Calculated properties

monoclinic CaScGaSiO6 (space group P2_1/c, monoclinic), Sc-site vanadium; derived from HSE06, and from the study of a defect (r²SCAN, against HSE06's band edges); distance of V's acceptor level from the nearer band edge 1.62 eV